| compound | symmetry | case | functional | result |
|---|---|---|---|---|
| Pb2ZrGeO6 | Amm2 | -3.6% (100) biaxial strain | GGA-PBEsol | maximum distance from Pb to its first-shell neighbors 2.688 Å; strain along the (100) plane normal 2.850 % |
| In2GaAlP4 | Cm | - | r²SCAN | calculated Eg (direct) 1.662 eV |
| GeSi7 | I-42m | - | GFN1-xTB (tight binding) | cell volume per atom 22.3 Å3/atom |
| Ti3SiO8 | C2/m | +0.8% (001) biaxial strain | GGA-PBE | electron effective mass m* 0.94 m_e |